DFT results

r2SCAN meta-GGA run on Ba3CaMoO7 (#10) finished: net magnetic moment = 0.0 μB/atom